- silicon-I, gold at a substitutional site complexed with selenium at a substitutional site (Au_Si–Se_Si), charge -1, atom: Au with 3 Si at 2.34 Å and 1 Se at 2.73 Å, part of the defect: r²SCAN ΔSCF (remark: such values missed their lab check, which had only other elements; the reference defect: the ground state's spin is unsure; one k-point can split like atoms by about 0.3 eV; the frozen core may make Au's shifts too large) initial-state contribution to the Au 4f core-level shift relative to substitutional Au on the Si site in charge state -1 -1.08 eV